Computed values

Q: What does r²SCAN give for ScAgCuIn (space group F-43m, #216)?
A: The E_f is -0.32 eV per atom.

Q: What does r²SCAN give for SiSSe (space group I2_12_12_1, #24)?
A: The E_f is -0.63 eV per atom.

Q: What does r²SCAN give for MgHg3S4 (space group I-42m, #121)?
A: The E_f is -0.58 eV per atom.

Task: estimate the PBEsol result for SrInAlTe4 (space group P4/nbm, #125).
Answer: E_f -0.77 eV per atom

Task: estimate the r²SCAN result for HfSn3S4Se4 (space group P3m1) (remark: doubtful: it includes the strain energy of another functional's geometry).
Answer: E_f -0.73 eV per atom

Q: What does LDA give for NaPS (space group P2_1/m, #11)?
A: The E_f is -0.66 eV per atom.

Task: estimate the r²SCAN+rVV10 result for RbLiZrF6 (space group P312, #149).
Answer: E_f -3.68 eV per atom

Q: What does MACE-MPA-0 (machine-learned potential) give for YInO3 (space group P63cm)?
A: The E_f is -2.73 eV per atom.

Task: estimate the mBEEF result for InZrTe (space group P4/nmm, #129).
Answer: E_f -0.36 eV per atom

Q: What does rVV10 give for ZrMoSe4 (space group C2/m, #12)?
A: The E_f is -0.77 eV per atom.

Task: estimate the N12 result for Cs3OI (space group Pm-3m, #221).
Answer: E_f -1.10 eV per atom

Task: estimate the RPA@r²SCAN result for NaAlTe2 (space group P-3m1).
Answer: E_f -0.84 eV per atom

Q: What does SevenNet-l3i5 (machine-learned potential) give for FeCo2Ir6 (space group P-31m, #162) (remark: not the ground state)?
A: The E_f is 0.00 eV per atom.

Q: What does vdW-DF3-opt1 give for ZnHg3Se2Te2 (space group Cmm2, #35)?
A: The E_f is -0.19 eV per atom.

Task: estimate the r²SCAN result for Ca2SeTe (space group P4/mmm, #123).
Answer: E_f -2.07 eV per atom

Task: estimate the BEEF-vdW result for ZrSn2Se6 (space group C2/m, #12) (remark: doubtful: it relaxed to a cell whose proportions differ from the given one's by over 8%).
Answer: E_f -0.63 eV per atom

Q: What does PBEsol give for Ta2Ag (space group P4/nmm, #129)?
A: The E_f is 0.12 eV per atom.

Q: What does RPA@r²SCAN give for titanium(IV) oxide (space group Pmmn, #59) (remark: doubtful: it includes the strain energy of another functional's geometry)?
A: The E_f is -3.12 eV per atom.
In the lab, TiO2 (phase not stated) shows a formation enthalpy of -938.7 kJ/mol, or -3.243 eV/atom (298 K).

Q: What does HSE06 give for Ga2BAlN3P (space group Pm, #6)?
A: The E_f is -0.66 eV per atom.

Q: What does vdW-DF-cx give for AgTlGeSe4 (space group I-4, #82) (remark: doubtful: it includes the strain energy of another functional's geometry)?
A: The E_f is -0.16 eV per atom.

Task: estimate the PBEsol result for Cd2YSnN (space group P4/mmm).
Answer: E_f -0.33 eV per atom

Task: estimate the MS-PBEl result for SnHfSi2O7 (space group C2).
Answer: E_f -2.61 eV per atom

Q: What does PET-OMat-S (machine-learned potential) give for NiAuCu2 (space group R3m, #160)?
A: The E_f is 0.10 eV per atom.

Task: estimate the r²SCAN result for Ba2Ag2S2Se (space group C2/m, #12).
Answer: E_f -1.42 eV per atom